First-principles data

| crystal | symmetry | case | functional | remark | work function Φ [eV] |
|---|---|---|---|---|---|
| CaCu2Al | R3m | (11-20) surface, 6.3 Å film | DFT-HSE06 | - | 3.47 |
| La2Ir2Cu | Immm | (100) surface, 6.4 Å film | DFT-HSE06 | - | 2.86 |
| Au5Zn4Al | P4/mmm | (110) surface, 6.7 Å film | DFT-PBEsol | - | 4.75 |
| monoclinic Al1 Ni2 P1(010) | P2₁/c | slab thickness = 8.2 Å | r2SCAN+rVV10 | - | 4.77 |
| monoclinic Ag1 Zn4(001) | C2/m | slab thickness = 11.0 Å | DFT-HSE06 | doubtful | 4.03 |
| tetragonal Au2 Sn1 Sr3(101) | P4/mmm | slab thickness = 14.4 Å | SOGGA | - | 3.13 |
| Bi3S4 | R-3m | sheet, 1 layer | rVV10 | doubtful | 5.00 |
| trigonal ordered Sr₀.₅Ca₀.₅AuGa(112̄0) | P3̄m1 | slab thickness = 4.6 Å | r2SCAN+SOC | - | 3.26 |
| tetragonal Ag8 In1(100) | I4/mmm | slab thickness = 4.3 Å | vdW-DF2 | doubtful | 4.30 |
| tetragonal Ir3 Mg1 Zr2(110) | P4/mmm | slab thickness = 9.3 Å | DFT-PBEsol | - | 4.34 |
| VTeSe4 | C2/m | sheet, 1 layer | DFT (LDA) | - | 5.57 |
| tetragonal Co2 Cu1 Zr3(110) | P4/mmm | slab thickness = 6.7 Å | DFT-r2SCAN | - | 3.71 |
| cubic Fe1 Ru1 Sn1 Zr1(110) | F4̄3m | slab thickness = 11.1 Å | DFT-HSE06 | doubtful: this k-mesh is coarse for a metal | 4.02 |
| Pt2 Rh1 Zn1 | - | (100)-oriented film, ~8 Å slab cut parallel to the {110} planes of the tetragonal parent structure | DFT-PBEsol | - | 5.19 |
| trigonal ordered Hf₀.₅Ti₀.₅N(101̄0) | P3̄m1 | slab thickness = 8.9 Å | DFT-PBEsol | - | 3.92 |
| tetragonal Al3 Ni2 Ru3 Ti2(110) | P4mm | slab thickness = 4.3 Å | DFT-PBEsol | - | 4.65 |